Simulation summary

Crystal, Space group, Functional, Formation energy [eV per atom]
TiTaRu2, Cmcm, GGA-PBEsol, -0.53
BiIn2SbTe6, Pm, SCAN+rVV10, -0.20
PbS2, I4/mcm, HSE06 hybrid DFT, -0.32
SrCdAg5, I-4m2, TM, -0.12